Task: estimate the CCSD(T)//ωB97X-D3(BJ) result for the gas-phase dissociative ionization e⁻ + PCl2(NEtMe) → PCl(NEtMe) + Cl⁺ + 2 e⁻ (remark: not checked against measurements).
Answer: thermochemical threshold energy at 0 K 16.38 eV

Q: What does ωB97M-V//ωB97X-D3(BJ) give for the reaction C2H3F(g) + e⁻ → C2H3(g) + F⁻(g) (parent molecule: fluoroethylene) (remark: not checked against measurements)?
A: The thermochemical threshold energy at 0 K is 2.02 eV.

Task: estimate the ωB97M-V//ωB97X-D3(BJ) result for the gas-phase reaction e + MoO2S → MoO2 + S⁺ + 2e (remark: not checked against measurements).
Answer: thermochemical threshold energy at 0 K 14.39 eV

Task: estimate the B2GP-PLYP-D3(BJ)//ωB97X-D3(BJ) result for the gas-phase ion-pair formation e⁻ + Ge(allyl)2 → Ge(allyl)⁺ + allyl⁻ + e⁻ (remark: not checked against measurements).
Answer: thermochemical threshold energy at 0 K 8.20 eV

Q: What does CCSD(T)//ωB97X-D3(BJ) give for the gas-phase dissociative ionization e⁻ + CHBr3 → CBr3 + H⁺ + 2 e⁻?
A: The thermochemical threshold energy at 0 K is 17.57 eV.

Q: What does r²SCAN-D4//ωB97X-D3(BJ) give for the gas-phase dissociative ionization e⁻ + NbI2 → NbI⁺ + I + 2 e⁻ (remark: not checked against measurements; includes a large, rough spin-orbit shift)?
A: The thermochemical threshold energy at 0 K is 10.57 eV.

Q: What does r²SCAN-D4//ωB97X-D3(BJ) give for the gas-phase DI channel e⁻ + CH2Br → 2e⁻ + CH2⁺ + Br (remark: not checked against measurements)?
A: The thermochemical threshold energy at 0 K is 14.00 eV.

Q: What does B2GP-PLYP-D3(BJ)//ωB97X-D3(BJ) give for the formation of the NH3⁺/BCl3⁻ ion pair in electron collisions with free BCl3(NH3) molecules (remark: not checked against measurements)?
A: The thermochemical threshold energy at 0 K is 10.55 eV.

Q: What does r²SCAN-D4//ωB97X-D3(BJ) give for the gas-phase dissociative electron attachment e⁻ + GeMe2Et → GeMeEt + CH3⁻ (remark: not checked against measurements)?
A: The thermochemical threshold energy at 0 K is 2.19 eV.

Q: What does CCSD(T)//ωB97X-D3(BJ) give for the gas-phase dipolar dissociation e⁻ + Mo(NH2) → Mo⁺ + NH2⁻ + e⁻ (remark: not checked against measurements; a structure keeps a stray imaginary mode)?
A: The thermochemical threshold energy at 0 K is 9.06 eV.

Task: estimate the PBE0-D3(BJ)//ωB97X-D3(BJ) result for the gas-phase electron-impact dissociative ionization Ni(CO)3(N2) + e⁻ → CO⁺ + Ni(CO)2(N2) + 2e⁻ (remark: not checked against measurements).
Answer: thermochemical threshold energy at 0 K 15.07 eV

Task: estimate the B2GP-PLYP-D3(BJ)//ωB97X-D3(BJ) result for the gas-phase dissociative electron attachment e⁻ + MgCl(OtBu) → Mg(OtBu)⁻ + Cl (remark: not checked against measurements).
Answer: thermochemical threshold energy at 0 K 3.57 eV

Q: What does r²SCAN-D4//ωB97X-D3(BJ) give for the dipolar dissociation (DD) channel e⁻ + CF2Cl → Cl⁻ + [CF2]⁺ + e⁻ (gas phase) (remark: not checked against measurements)?
A: The thermochemical threshold energy at 0 K is 9.91 eV.

Task: estimate the CCSD(T)//ωB97X-D3(BJ) result for the gas-phase electron-impact dissociative ionization MgCl(OH) + e⁻ → OH⁺ + MgCl + 2e⁻ (remark: not checked against measurements).
Answer: thermochemical threshold energy at 0 K 17.64 eV

Task: estimate the ωB97M-V//ωB97X-D3(BJ) result for the reaction HfF3(NH2)(g) + e⁻ → HfF3⁺(g) + NH2(g) + 2e⁻ (remark: not checked against measurements).
Answer: thermochemical threshold energy at 0 K 12.67 eV

Task: estimate the PBE0-D3(BJ)//ωB97X-D3(BJ) result for the gas-phase ion-pair formation e⁻ + WCl5(SMe2) → WCl5⁻ + Me2S⁺ + e⁻ (remark: not checked against measurements).
Answer: thermochemical threshold energy at 0 K 6.17 eV

Task: estimate the r²SCAN-D4//ωB97X-D3(BJ) result for the gas-phase dissociative ionization e⁻ + TiCpF3 → TiCpF2⁺ + F + 2 e⁻ (remark: not checked against measurements).
Answer: thermochemical threshold energy at 0 K 13.14 eV

Q: What does CCSD(T)//ωB97X-D3(BJ) give for the gas-phase reaction e + BCl2(O2CH) → BCl(O2CH) + Cl⁺ + 2e (remark: not checked against measurements)?
A: The thermochemical threshold energy at 0 K is 17.27 eV.

Q: What does PBE0-D3(BJ)//ωB97X-D3(BJ) give for the gas-phase dissociative ionization e⁻ + tBuCHO → CH3C(CH2)(CH3)CHO + H⁺ + 2 e⁻ (parent molecule: 2,2-dimethylpropanal)?
A: The thermochemical threshold energy at 0 K is 17.78 eV.

Task: estimate the B2GP-PLYP-D3(BJ)//ωB97X-D3(BJ) result for the gas-phase DI channel e⁻ + BCl(OH2) → 2e⁻ + B(OH2)⁺ + Cl (remark: not checked against measurements).
Answer: thermochemical threshold energy at 0 K 11.34 eV

Q: What does r²SCAN-D4//ωB97X-D3(BJ) give for the gas-phase dissociative ionization e⁻ + Sb(vinyl)Cl2 → Sb(vinyl)Cl⁺ + Cl + 2 e⁻ (remark: not checked against measurements)?
A: The thermochemical threshold energy at 0 K is 11.16 eV.

Q: What does r²SCAN-D4//ωB97X-D3(BJ) give for the gas-phase reaction e + GeBr2I2 → GeBrI2 + Br⁺ + 2e (remark: not checked against measurements)?
A: The thermochemical threshold energy at 0 K is 14.70 eV.

Q: What does B2GP-PLYP-D3(BJ)//ωB97X-D3(BJ) give for the gas-phase dissociative electron attachment e⁻ + NiF(acac) → Ni(acac)⁻ + F (acac: acetylacetonato) (remark: not checked against measurements)?
A: The thermochemical threshold energy at 0 K is 3.92 eV.

Q: What does PBE0-D3(BJ)//ωB97X-D3(BJ) give for the gas-phase dissociative ionization e⁻ + AsH2(vinyl) → AsH2 + C2H3⁺ + 2 e⁻ (remark: not checked against measurements)?
A: The thermochemical threshold energy at 0 K is 11.69 eV.